Calculated properties

Task: estimate the RPBE ΔSCF on r2SCAN+rVV10 geometries result for a Co atom (in C4CoO4; bonded to 4 C, and to Si of the surface; Co-C 1.76 to 1.83 Å, Co-surface Si 2.46 Å) of reacted Co2(CO)8 (split into 2 × C4CoO4 (on Co and Si)) on uncovered (111) face of CoSi₂ with a terminal silicon–cobalt–silicon trilayer (θ = 0.91 nm⁻²) (remark: its lab check passed, but had no case like this; its calibration, in a metal, may not carry over; other products may be lower; less sure for a transition metal in a compound).
Answer: core-level Co 2p3/2 binding energy (from the Fermi level, calibrated to one measured line) 780.24 eV

Q: What does RPBE ΔSCF on r2SCAN+rVV10 geometries give for a surface Co atom (bonded to 9 Co, and to N and F of the adsorbate; 0.3 Å above the adsorbate-free surface's top heavy atom) beside reacted NF3 (split into N (on Co) and 3 × F (on Co)) on bare Co(0001) (coverage 1.19 per nm²) (remark: its lab check passed, but had no case like this; its calibration, in a metal, may not carry over; other products may be lower; about the mean of a spin-split line)?
A: The core-level Co 2p3/2 binding energy (from the Fermi level, calibrated to one measured line) is 778.11 eV.